Y2AlGaO6 [R-3] / r2SCAN / m_e*: 0.58 m_0
In7Te10 [R32], iodine at the tellurium position (site 2 of 5), 1/20 substitution / PET-OMat-S (machine-learned potential) / substitution energy E_sub: -0.3 eV